Simulation summary

La2ZnPtO6 in P21/c was studied in r2SCAN meta-GGA, where its highest longitudinal-optic (LO) polar mode frequency equals 639 1/cm. Within r²SCAN and r²SCAN+rVV10, AlGeSe in R-3m is found to have a static dielectric constant of 9.2.